First-principles data

AgCuAl2O4 in P-6m2 by PBE+D4 (remark: doubtful) → hole mass (harmonic mean over directions) 7.135 m_e
GaNiRuTi (110) in P4mm, 4.3 Å thick by PW91 → computed band gap 0.00 eV
AlGa₂In₃P₆ in Pm by GFN1-xTB (tight binding) → volume 23.9 Å³ per atom
MgO₂Zn (112̄0) in P3m1, 8.2 Å thick by HSE06 → computed band gap 3.78 eV [measured: Mg0.5Zn0.5O (alloy): band gap 4.5 eV (film)]
SiSn in Pmma by MACE-MPA-0 (machine-learned potential) → volume 27.2 Å³ per atom
4H-Ge in P63/mmc, (0001) surface, 6.7 Å film, hydrogen-capped by revPBE → ionization potential 4.58 eV
AgCoSi₄ in R3̄m by SevenNet-0 (machine-learned potential) (remark: doubtful: it relaxed to a cell whose proportions differ from the given one's by over 8%) → energy of formation -0.08 eV per atom
HfSi₄Ti₂V in Pmmm by PBEsol → density of states within about 0.4 eV of the Fermi level 0.610 states/eV per atom
V2NbBC2 in P3m1 by r²SCAN → density of states within about 0.4 eV of the Fermi level 0.472 states/eV per atom, energy of mixing from V2NbC3 and V2NbB3 in the P-3m1 structure 21.50 meV/atom
K4ZnP2 in R-3m, neutral Zn-on-P antisite, 28-atom cell, from the pure elements by MACE-MPA-0 (machine-learned potential) → defect formation energy 2.34 eV
ZnSiN2 in P3m1 by PBEsol → hole mass (harmonic mean over directions) 0.594 m_e
CoFe, (110) film, about 8 Å thick, with Ti for the outermost Fe by LDA → net moment 1.08 μB per atom